DFT results

1. monoclinic HfO2 [P21/c], Zr on Hf's site next to a vacancy of Hf: HSE06 (remark: the host may rearrange around Zr_Hf–v_Hf(+1); a lower state of Zr_Hf–v_Hf(+1) may be missing) net magnetic moment of the defect with charge +1 1 μB